compound, symmetry, case, functional, remark, γ_surf [J m⁻²]
Sc4PdAg3, P4/mmm, "(110) surface, 11.8 Å film", r²SCAN+SOC, doubtful: it includes the strain energy of another functional's geometry, 1.25
ZrTiGeSi3, C2, "(100) surface, 8.7 Å film", WC, doubtful: it includes the strain energy of another functional's geometry, 1.73
RhMnZr2 (110) surface, #123, 4.5 Å slab, HISS, doubtful: it includes the strain energy of another functional's geometry, 2.57
PdTa8 (100) surface, #139, 14.4 Å slab, GGA-PBEsol, -, 3.38
Sr8Ag, I4/mmm, "(001) surface, 8.8 Å film", HSE06 hybrid DFT, doubtful: it includes the strain energy of another functional's geometry, 0.31
Sn3PtRh2La3 (10-10) surface, #189, 12.9 Å slab, GGA-PBEsol, -, 1.19
ZrTa2, P63/mmc, "(10-10) surface, 4.8 Å film", GGA-PBEsol, -, 2.19
Cu2Sr3O5 (010) surface, #71, 3.9 Å slab, HSE06 hybrid DFT, doubtful: it includes the strain energy of another functional's geometry, 0.97
CuAgCo2 (11-20) surface, #166, 6.5 Å slab, PET-OMat-S (machine-learned potential), -, 1.35
Rh5Y4Ca (110) surface, #123, 9.6 Å slab, r2SCAN meta-GGA, -, 1.37
Hg2CdSeTe2 (100) surface, #44, 11.3 Å slab, vdW-DF3-opt1, doubtful: it includes the strain energy of another functional's geometry, 0.30
In2Zr6N (111) surface, #225, 15.4 Å slab, optPBE-vdW, doubtful: it includes the strain energy of another functional's geometry, 1.64
RhNi3, I4/mmm, "(100) surface, 5.3 Å film", SevenNet-l3i5 (machine-learned potential), -, 2.09
monoclinic zinc diarsenide (001) surface, -, 11.7 Å slab, optB88-vdW, doubtful: it includes the strain energy of another functional's geometry, 0.67
TaMg2N3 (010) surface, #12, 4.6 Å slab, WC, doubtful: it includes the strain energy of another functional's geometry, 3.58
bismuth selenide (0001) surface, #167, 13.0 Å slab, PET-MAD-S 1.6 (machine-learned potential), -, 0.33
TiFe2In, P4/mmm, "(110) surface, 8.5 Å film", CHGNet 0.3.0 (machine-learned potential), -, 0.93
KClF2 (11-20) surface, #166, 13.0 Å slab, r²SCAN+D3(BJ)-ATM, -, 0.23
SnMg3Se4 (100) surface, #121, 12.3 Å slab, HSE06 hybrid DFT, doubtful: it includes the strain energy of another functional's geometry, 0.72
Zn2AuPd6 (010) surface, #69, 10.9 Å slab, r2SCAN meta-GGA, -, 1.65
titanium orthosilicate (001) surface, #113, 17.1 Å slab, MACE-MPA-0+D3(BJ) (machine-learned potential), -, 2.39
In4Rh3 (0001) surface, #166, 21.7 Å slab, r²SCAN+SOC, -, 1.08
YAuIn, P-62m, "(10-10) surface, 13.2 Å film", PET-OMAD-S (machine-learned potential), -, 1.27
GaZn2Ag8 (110) surface, #12, 7.8 Å slab, DFT-LDA, doubtful: it includes the strain energy of another functional's geometry, 1.30
InAg2 (001) surface, #63, 12.0 Å slab, r2SCAN meta-GGA, -, 0.64
MoTa2Si2 (100) surface, #127, 9.8 Å slab, GGA-PBEsol, -, 2.64
ZnTa2Ti2 (010) surface, #69, 8.7 Å slab, HSE06 hybrid DFT, doubtful: it includes the strain energy of another functional's geometry, 2.07
MgBa2P2 (100) surface, #36, 6.6 Å slab, r²SCAN+SOC, doubtful: it includes the strain energy of another functional's geometry, 0.92
Sr2CaAu, Pnma, "(010) surface, 10.3 Å film", SevenNet-0 (machine-learned potential), -, 0.16
TaWSi4, P4/mmm, "(110) surface, 9.1 Å film", HSE06 hybrid DFT, doubtful: it includes the strain energy of another functional's geometry, 2.56
NbTi2Mg (110) surface, #123, 4.7 Å slab, HSE06 hybrid DFT, doubtful: it includes the strain energy of another functional's geometry, 1.62
D022 TaNi3, I4/mmm, "(100) surface, 3.6 Å film", DFT-LDA, doubtful: it includes the strain energy of another functional's geometry, 3.13